Computed values

DD-PBE0 on HSE06 geometries gives interstitial H next to interstitial O in zinc-blende SiGe in F-43m (an ordered alloy, charge 0, spin 1/2, about Cs symmetry, nucleus: Si with 4 Ge at 2.38 to 2.40 Å, 2.38 Å from the atom with the most spin) (remark: this charge is never the stable one; the isotropic part lacks core polarization) a ²⁹Si Fermi contact term of -25.7 MHz and an anisotropic ²⁹Si hyperfine constant b (A∥ = a + 2b) of -4.18 MHz.
r2SCAN with HSE06 band edges gives Sb on P's site in zinc-blende GaP in F-43m (in the growth that favours it most, with chemical potentials relative to the elements of 0 eV for Sb and -0.58 eV for P) (remark: the defect may not keep this charge in a larger cell; not checked against measurements) a formation energy (charge +2, Fermi level at VBM) of 0.99 eV and a formation energy (charge +1, Fermi level at VBM) of 0.67 eV.
HSE06-D3(BJ)//r2SCAN+rVV10 predicts that the reaction SiHCl3(g) → SiHCl2* + Cl* (dissociative adsorption) at two bonded surface atoms (bare Si and bare Si) on otherwise H-covered Si(110) (1.25 nm² cell) (remark: not checked against measurements) has a reactant adsorption energy (negative if bound) of -0.54 eV and an energy of reaction, from isolated reactants to product of -2.59 eV.
RPBE//rev-vdW-DF2 predicts that the reaction Ti(Cp)* → Ti(cyclo[CCHCHCHCH])* + H* on Al-terminated γ-TiAl(110) has an intrinsic activation energy of the surface step, from the adsorbed reactant of 2.06 eV.